Computed values

CuPd4La [P-6m2]
functional: r2SCAN
resistivity times mean free path along worst axis: 18.4 ×10⁻¹⁶ Ω m²

Ga2Au2Ag5 [C2/m]
functional: r2SCAN
resistivity times mean free path along worst axis: 15.3 ×10⁻¹⁶ Ω m²

Y3Ge3Si2 [P-62m]
functional: r2SCAN
resistivity times mean free path along worst axis: 21.2 ×10⁻¹⁶ Ω m²

Ag6YSi2 [P4/mmm]
functional: r2SCAN
resistivity times mean free path along worst axis: 15.9 ×10⁻¹⁶ Ω m²

AuRb5O [C2/c]
functional: r2SCAN
resistivity times mean free path along worst axis: 109 ×10⁻¹⁶ Ω m²

FeScP [P-62m]
functional: r2SCAN
resistivity times mean free path along worst axis: 57.4 ×10⁻¹⁶ Ω m²
spin polarisation of current: 1 %

PdCoSrGe2 [I-4m2]
functional: r2SCAN
resistivity times mean free path along worst axis: 25.6 ×10⁻¹⁶ Ω m²

Ti2Hf3As3 [P63/mcm]
functional: r2SCAN
resistivity times mean free path along worst axis: 24.5 ×10⁻¹⁶ Ω m²

Al2Au8Ti [C2/m]
functional: r2SCAN
resistivity times mean free path along worst axis: 28.8 ×10⁻¹⁶ Ω m²

Cu3Y4O4S4 [I-42m]
functional: r2SCAN
resistivity times mean free path along worst axis: 152 ×10⁻¹⁶ Ω m²

Sc2Ni3Si5 [Ibam]
functional: r2SCAN
resistivity times mean free path along worst axis: 32.5 ×10⁻¹⁶ Ω m²

InLaGe [Cmcm]
functional: r2SCAN
resistivity times mean free path along worst axis: 50.5 ×10⁻¹⁶ Ω m²

Zn3Ag2 [I4/mmm]
functional: r2SCAN
resistivity times mean free path along worst axis: 10.3 ×10⁻¹⁶ Ω m²

Zn5Y [P6/mmm]
functional: r2SCAN
resistivity times mean free path along worst axis: 14.5 ×10⁻¹⁶ Ω m²

Zn2Pt5Ba5 [C2/m]
functional: r2SCAN
resistivity times mean free path along worst axis: 85.9 ×10⁻¹⁶ Ω m²

AlTa2Zr [P4mm]
functional: r2SCAN
resistivity times mean free path along worst axis: 16.6 ×10⁻¹⁶ Ω m²

Ga2RhLa5 [Pbam]
functional: r2SCAN
resistivity times mean free path along worst axis: 34.5 ×10⁻¹⁶ Ω m²

MnMoSc2 [P4mm]
functional: r2SCAN
resistivity times mean free path along worst axis: 42.7 ×10⁻¹⁶ Ω m²
spin polarisation of current: 18 %

BiSnTi [Fddd]
functional: r2SCAN
resistivity times mean free path along worst axis: 31.6 ×10⁻¹⁶ Ω m²

GaIr4Ta3 [Pmmm]
functional: r2SCAN
resistivity times mean free path along worst axis: 33.9 ×10⁻¹⁶ Ω m²

Ir8W [I4/mmm]
functional: r2SCAN
resistivity times mean free path along worst axis: 9.34 ×10⁻¹⁶ Ω m²

PdRuSrAs2 [I-4m2]
functional: r2SCAN
resistivity times mean free path along worst axis: 20.9 ×10⁻¹⁶ Ω m²
spin polarisation of current: -3 %

AlGaLa6 [I4/mmm]
functional: r2SCAN
resistivity times mean free path along worst axis: 60.4 ×10⁻¹⁶ Ω m²

Pt2RuSc3Ge3 [Amm2]
functional: r2SCAN
resistivity times mean free path along worst axis: 48.3 ×10⁻¹⁶ Ω m²